Q: What does DFT (r2SCAN) give for ZnAu2Pt (P4mm) (on the lattice of NiAu2Zn)?
A: The ab-plane electron-phonon resistivity at 300 K is 4.584 uOhm cm, the phonon-limited resistivity along the c axis at 300 K is 4.069 uOhm cm, the electron-phonon coupling strength λ is 0.206 and the electronic mean free path ℓ at 300 K is 26.35 nm.

Task: estimate the DFT (r2SCAN) result for BaRuIrAs2 (I-4m2).
Answer: ab-plane electron-phonon resistivity at 300 K 37.26 uOhm cm, phonon-limited resistivity along the c axis at 300 K 92.29 uOhm cm, electron-phonon coupling strength λ 0.422 and electronic mean free path ℓ at 300 K 5.015 nm

Task: estimate the DFT (r2SCAN) result for Nb2ZnC (P63/mmc).
Answer: ab-plane electron-phonon resistivity at 300 K 57.73 uOhm cm, phonon-limited resistivity along the c axis at 300 K 55.86 uOhm cm, electron-phonon coupling strength λ 0.312 and electronic mean free path ℓ at 300 K 6.420 nm

Task: estimate the DFT (r2SCAN) result for Hf4ZrRh (P4/mmm).
Answer: ab-plane electron-phonon resistivity at 300 K 40.20 uOhm cm, phonon-limited resistivity along the c axis at 300 K 86.18 uOhm cm, electron-phonon coupling strength λ 0.607 and electronic mean free path ℓ at 300 K 3.011 nm